DFT results

- Sc11Ag4Al9 [Cmmm]: r²SCAN interband contribution to ε$_2$ at 3 eV 11, interband contribution to ε$_2$ at 5 eV 7.7
- Ti3PdN [Cmcm]: r²SCAN interband contribution to ε$_2$ at 3 eV 11, interband contribution to ε$_2$ at 5 eV 9.0
- In6 Ir1 Sb2 [P$\bar{6}$2m]: r2SCAN+rVV10 interband contribution to ε$_2$ at 0.5 eV 95, interband contribution to ε$_2$ at 0.75 eV 70, interband contribution to ε$_2$ at 1 eV 53, interband contribution to ε$_2$ at 1.25 eV 41, interband contribution to ε$_2$ at 1.5 eV 41, interband contribution to ε$_2$ at 2 eV 30
- LaPd2Sn2 [P21/m]: r²SCAN interband contribution to ε$_2$ at 3 eV 9.2, interband contribution to ε$_2$ at 5 eV 7.6
- ScZr12Al3 [P4/mmm]: r²SCAN interband contribution to ε$_2$ at 3 eV 16, interband contribution to ε$_2$ at 5 eV 6.8
- Ca1 Ga1 Si1 [P$\bar{6}$m2]: r²SCAN interband contribution to ε$_2$ at 0.5 eV 0.00, interband contribution to ε$_2$ at 0.75 eV 0.25, interband contribution to ε$_2$ at 1 eV 17, interband contribution to ε$_2$ at 1.25 eV 16, interband contribution to ε$_2$ at 1.5 eV 7.2, interband contribution to ε$_2$ at 2 eV 3.4
- La1 Ni1 Sn1 [C2/m]: r²SCAN interband contribution to ε$_2$ at 3 eV 13, interband contribution to ε$_2$ at 5 eV 8.4
- Ca6 Ga1 Zn5 [Cmmm]: r²SCAN interband contribution to ε$_2$ at 0.5 eV 66, interband contribution to ε$_2$ at 0.75 eV 22, interband contribution to ε$_2$ at 1 eV 11, interband contribution to ε$_2$ at 1.25 eV 7.1, interband contribution to ε$_2$ at 1.5 eV 5.6, interband contribution to ε$_2$ at 2 eV 9.1
- ordered Ta$_{0.5}$Nb$_{0.5}$Mn [P4/mmm]: r²SCAN interband contribution to ε$_2$ at 3 eV 28, interband contribution to ε$_2$ at 5 eV 18
- La5 Ru3 Zn2 [I2$_1$3]: r²SCAN interband contribution to ε$_2$ at 3 eV 18, interband contribution to ε$_2$ at 5 eV 7.5
- Au1 In1 Sn1 [Pnma]: r²SCAN interband contribution to ε$_2$ at 0.5 eV 69, interband contribution to ε$_2$ at 0.75 eV 55, interband contribution to ε$_2$ at 1 eV 36, interband contribution to ε$_2$ at 1.25 eV 32, interband contribution to ε$_2$ at 1.5 eV 40, interband contribution to ε$_2$ at 2 eV 32
- Ba1 In1 Ir1 [C2/m]: r²SCAN interband contribution to ε$_2$ at 0.5 eV 50, interband contribution to ε$_2$ at 0.75 eV 37, interband contribution to ε$_2$ at 1 eV 22, interband contribution to ε$_2$ at 1.25 eV 15, interband contribution to ε$_2$ at 1.5 eV 14, interband contribution to ε$_2$ at 2 eV 11
- Ag1 Ga4 La2 Pd3 [P$\bar{4}$m2]: r²SCAN interband contribution to ε$_2$ at 3 eV 6.1, interband contribution to ε$_2$ at 5 eV 5.9
- Nb2AuIn [I4/mmm]: r²SCAN interband contribution to ε$_2$ at 3 eV 16, interband contribution to ε$_2$ at 5 eV 9.4
- Ca1 Mg2 Zn1 [P4/nmm]: r²SCAN interband contribution to ε$_2$ at 0.5 eV 38, interband contribution to ε$_2$ at 0.75 eV 57, interband contribution to ε$_2$ at 1 eV 52, interband contribution to ε$_2$ at 1.25 eV 40, interband contribution to ε$_2$ at 1.5 eV 25, interband contribution to ε$_2$ at 2 eV 12
- tetragonal Cu$_3$SnS$_4$: r²SCAN interband contribution to ε$_2$ at 3 eV 3.6, interband contribution to ε$_2$ at 5 eV 6.9